First-principles data

Within DFT (r2SCAN), Pt4Pd3Ti (space group I4/mmm) is found to have a shear modulus μ of 75.3 GPa, an E-modulus of 203 GPa, a lateral contraction ratio ν of 0.35, a calculated density of 15.8 g/cc, a bulk modulus of elasticity of 227 GPa and a universal elastic anisotropy (AU) of 0.99. Within DFT (r2SCAN), AlMg6Y (space group Amm2) is found to have a distance between nearest magnesium atoms of 3.07 Å, a nearest-neighbour Mg–Al distance of 3.11 Å and a nearest-neighbour Y–Al distance of 3.12 Å. Al2Ga5Ag (space group P1) was studied in DFT (r2SCAN), where its abs. cross section per particle volume (small sphere in water, 400–700 nm) equals 5.1 μm²/μm³ and its abs. cross section per particle volume (small sphere in water, 700–1350 nm) equals 1.8 μm²/μm³. Within DFT (r2SCAN), AuPt5Fe4 (space group P4/mmm) is found to have a free-carrier plasma energy without interband screening of 6.52 eV, a minimum unscreened plasma energy over polarizations of 5.42 eV, a Q_LSP (−ε′/ε″) at 633 nm of 0.07, an opaque-surface solar absorptance α_sol of 35 %, a visible light transmittance of a 10 nm film of 17 % and a width of the energy range where the principal components of Re ε differ in sign of 0.00 eV. Within DFT (r2SCAN), SrCaPd2 (space group Fm-3m) is found to have a CIELAB lightness L* of 83, a color coordinate a* of 1, a color parameter b* of 14 and a CIELAB chroma of 14. Within DFT (r2SCAN), CoZrGe3 (space group Pbcm) is found to have a plasma frequency of 2.58 eV, an rms Fermi velocity ⟨v_F²⟩^(1/2) of 3.11 ×10⁵ m/s, a λ × ρ0 of 25.1 ×10⁻¹⁶ Ω m², a minimum plasma energy ħω_p of 1.91 eV, a maximum plasma energy ħω_p of 2.89 eV and a resistivity scaling figure of merit ρλ for the best axis of 20.8 ×10⁻¹⁶ Ω m². Y4AuAl12 (space group Im-3m) was studied in DFT (r2SCAN), where its Fermi-level density of states g(EF) in the presence of SOC equals 0.31 per eV per atom. Within DFT (r2SCAN), Ga2Mg6N (space group Fm-3m) is found to have a volume of 17.5 Å^3/atom.